{"compound": "Ca3Ag8Ga", "space_group": "Cm", "system": "neutral Ga-on-Ca antisite (next to 12 Ag and 4 Ca), 36-atom cell", "method": "r2SCAN", "average outward displacement of the defect's nearest neighbors [angstrom]": -0.050, "maximum atomic displacement in the host lattice [angstrom]": 0.278}